Computed values

GGA-PBEsol predicts that Ti2MnAu9 [P4/mmm] (remark: doubtful) has an average nearest-neighbor distance of 2.861 angstrom and a cell parameter along the c axis of 12.31 angstrom.
GGA-PBEsol gives AgInSn [F-43m] an electronic DOS in a window of about ±0.2 eV centered on the Fermi energy of 0.392 states/eV per atom, a mean Fermi velocity ⟨v_F⟩ of 11.72 10⁵ m/s, a G_VRH of 13.83 GPa, a Young's modulus E in the Hill approximation of 38.73 GPa, an elastic stiffness c11 of 81.47 GPa and an elastic stiffness c12 of 56.01 GPa.
r²SCAN predicts that AgCdCO3H [P-6m2] has a calculated direct band gap of 2.761 eV.
GGA-PBEsol predicts that Rb2NaBi [P6_3/mmc] (fixed K2NaBi cell) has an elastic stiffness c44 of 7.29 GPa, a Poisson's ratio (Voigt–Reuss–Hill average) of 0.280, a polycrystalline longitudinal sound velocity of 2.639 km s⁻¹, a S-wave velocity of the polycrystalline material of 1.459 km s⁻¹ and a Debye temperature from elastic constants of 142.9 K.
HSE gives TiV3Co4Ge4 [Pm] an E_f of -0.22 eV atom⁻¹.
HSE gives LuCoGaO4 [Cm] (external pressure of 12 GPa) a calculated E_gap of 3.11 eV.
r²SCAN predicts that TiAl2 [Pmmn] has an electronic DOS in a window of about ±0.2 eV centered on the Fermi energy of 0.633 states/eV per atom.
r²SCAN gives Sn3Ge2Si [P3m1] (-0.75% biaxial strain parallel to (0001)) a (0001) out-of-plane strain of 0.385 %.